crystal & case & functional & remark & result \\
\hline
gas-phase addition W((CH3)3CN)2(N(CH3)2)2 + HCl → W((CH3)3CNH)((CH3)3CN)(N(CH3)2)2Cl & - & ωB97X-D3(BJ) & - & H-Cl distance (broken bond, in the product) 2.40 Å; H-Cl Mayer bond order (broken bond, in the product) 0.03; W-Cl distance (new bond in the product) 2.50 Å; W-Cl Mayer bond order (new bond in the product) 0.77; H-N distance (new bond in the product) 1.01 Å; H-N Mayer bond order (new bond in the product) 0.93 \\
metathesis reaction TaH(CH$_3$O)$_4$ + AlH$_3$ → TaH$_2$(CH$_3$O)$_3$ + AlH$_2$(CH$_3$O) in the gas phase & - & PBE0-D3(BJ)//ωB97X-D3(BJ) & not checked against measurements & reaction enthalpy at 298 K 12.3 kJ/mol \\
sphalerite-type GaN with Fe occupying 4.17% of the cation sublattice & fully relaxed, single Ga$_{46}$Fe$_2$N$_{48}$ SQS & DFT (r2SCAN) & not checked against measurements & lattice constant a 4.501 Å \\
amorphous oxide with a metal composition of In:Ga:Zn = 3:1:2 & O atom (neighbours Zn at 1.90 Å (which has 4 O), In at 2.05 Å (5 O), In at 2.08 Å (6 O)), no defects, quench #7, broadening = 1 eV, energy calibrated to expt. ZnO peak & r2SCAN with a full core hole & not checked against measurements; a learned potential made the glass & peak cross-section of the O K-edge absorption (1st of 3 peaks) 0.80 Mb; peak cross-section of the O K-edge absorption (2nd of 3 peaks) 0.77 Mb; peak cross-section of the O K-edge absorption (3rd of 3 peaks) 0.41 Mb \\
activated complex in the gas-phase protolytic reaction between W(CH$_3$)$_4$(NH$_2$)$_2$ and NH$_3$ that yields W(CH$_3$)$_3$(NH$_2$)$_3$ and CH$_4$ & on the singlet potential energy surface & ωB97X-D3(BJ) & - & magnitude of the imaginary frequency 1447 cm-1; W-H distance (additional bond between the two reactants) 2.06 Å; W-H Mayer bond order (additional bond between the two reactants) 0.14; total Hirshfeld charge on the first reactant's atoms -0.01 e \\
Ru substituting for Co at the Σ5 (310)[001] symmetric tilt grain boundary in fluorite CoSi$_2$ & on the Co site under the strongest compression, 1 solute/0.89 nm² & DFT (r2SCAN) & not checked against measurements & segregation energy from a substitutional site in bulk CoSi2 (negative if bound) -0.13 eV \\
amorphous oxide with a metal composition of In:Ga:Zn = 1:3:2 & O atom (of a hydroxyl; neighbours Zn at 2.00 Å (which has 5 O), In at 2.26 Å (4 O); H at 0.965 Å; 0.97 Å from the defect) at interstitial H (charge -1; as a hydroxyl; nearest metals Ga at 2.4 Å, Zn at 2.4 Å, In at 2.7 Å, Ga at 3.0 Å and Ga at 3.0 Å) & HSE06 ΔSCF on r2SCAN geometries & a learned potential made the glass; metals trap two of the electrons, and in HSE06 such forms are almost never as stable as charge +1; without the cell's charged background, about 0.2 eV higher per unit of positive charge & core-level O 1s binding-energy shift (relative to its element's mean in the defect-free film) 0.58 eV \\
a-Ga-Zn-O (cation ratio Ga:Zn = 1:1) & Ga atom (bonded to 4 O; 3.84 Å from the defect) at an O vacancy (charge +2; the missing O was bonded to 1 Ga and 3 Zn; nearest metals Ga at 2.1 Å, Zn at 2.2 Å, Zn at 2.3 Å, Zn at 2.4 Å and Zn at 3.7 Å) & DFT (r2SCAN) & not checked against measurements; a learned potential made the glass; without the cell's charged background, about 0.2 eV higher per unit of positive charge; with the core hole its sign may differ & initial-state Ga 1s binding-energy shift (relative to its element's mean in the defect-free film) 0.22 eV; initial-state Ga 1s binding-energy shift (relative to the same atom without the defect) 0.50 eV \\